Calculated properties

When ordered TiSe1.5S0.5 in #6 is calculated with r2SCAN+rVV10, the CIELAB lightness L* is 68, the a* value is 11, the yellowness (b*) is 14 and the CIE 1976 a,b chroma is 18.
When LaNi4Ga in #65 is calculated with r2SCAN, the plasma frequency is 3.25 eV, the root-mean-square Fermi velocity is 4.00 ×10⁵ m/s, the product of resistivity and mean free path is 20.1 ×10⁻¹⁶ Ω m², the minimum plasma energy ħω_p is 2.94 eV, the maximum plasma frequency is 3.57 eV and the resistivity–mean free path product along the best axis is 17.7 ×10⁻¹⁶ Ω m².
We ran r2SCAN on manganese aluminum (MnAl) in #129 and found that its unscreened free-electron (Drude) plasma energy is 4.08 eV, its lowest plasmon energy is 17.27 eV, its Q_LSP (−ε′/ε″) at 633 nm is 0.27, its solar absorptivity of the opaque material is 39 %, its T_lum (film thickness 10 nm) is 28 % and its mean imaginary part of the interband dielectric function from 800 to 2500 nm is 49.
We ran r2SCAN+U+rVV10 on chromium triiodide (CrI3) in #148 and found that its average Bader charge of Cr is 1.24 e and its average Bader charge of I is -0.41 e.
When Li2Mn3TeO8 in #15 is calculated with r2SCAN+U, the maximum spin moment within an atomic sphere is 4.14 Bohr magnetons, the mean spin-splitting energy over the uppermost 1 eV of the occupied bands is 0.079 eV, the avg. spin splitting (CBM to CBM + 1 eV) is 0.088 eV and the min E(other magnetic orders) − min E(altermagnetic orders) is 1.2 meV per magnetic atom.
When Rh2ZrSi in Cmcm is calculated with r2SCAN, the Rh 4d PDOS at EF (states/eV/Rh atom) is 0.46, the Zr 4d PDOS at EF (states/eV/Zr atom) is 0.60 and the Si 3p PDOS at EF (states/eV/Si atom) is 0.24.
When ScAg4 in #87 is calculated with r2SCAN, the volume-normalized absorption cross section of a small nanosphere in water (400–700 nm) is 17 μm²/μm³ and the volume-normalized absorption cross section of a small nanosphere in water (700–1350 nm) is 3.7 μm²/μm³.
We ran r2SCAN+rVV10 on YAuBi2 in #129 and found that its V/N is 25.6 Å^3/atom.
When FePd5Pt6 in Immm is calculated with r2SCAN, the heat of formation is -0.13 eV per atom.
We ran r2SCAN+U on Cu2NiO4 in C2/m and found that its b-axis electron effective mass is 1.0 m₀, its conduction-band effective mass along c is 1.2 m₀ and its electron effective mass perpendicular to the bc plane is 15 m₀.
We ran r2SCAN+rVV10 on FeInO in #123 and found that its imaginary part of the interband dielectric function at 3 eV is 6.4 and its imaginary part of the interband dielectric function at 5 eV is 3.3.
We ran r2SCAN on BiCu2O4 in I41/a and found that its Bi-site Vzz is 2.49 ×10²¹ V/m², its asymmetry parameter η of the Bi EFG tensor is 0.54, its unsigned quadrupole coupling constant (QCC) of Bi is 25.5 MHz, its highest NQR transition frequency for Bi is 4.14 MHz, its Cu-site Vzz is -9.14 ×10²¹ V/m² and its asymmetry parameter η of the Cu EFG tensor is 0.10.